ZrTa2C3 [Immm] by r²SCAN → zz component of the Zr electric-field-gradient tensor in its principal axis system -3.09 ×10²¹ V/m², EFG asymmetry (Zr) 0.35, magnitude of e²qQ/h at the Zr site 13.2 MHz, position of the highest-frequency peak in the zirconium NQR spectrum 3.86 MHz, zz component of the Ta electric-field-gradient tensor in its principal axis system 4.18 ×10²¹ V/m², EFG asymmetry (Ta) 0.65
BaGaO<sub>7</sub>ScZn<sub>3</sub> [P6<sub>3</sub>mc] by r²SCAN → zz component of the Ga electric-field-gradient tensor in its principal axis system 1.93 ×10²¹ V/m², EFG asymmetry (Ga) 0.00, magnitude of e²qQ/h at the Ga site 7.99 MHz, position of the highest-frequency peak in the gallium NQR spectrum 4.00 MHz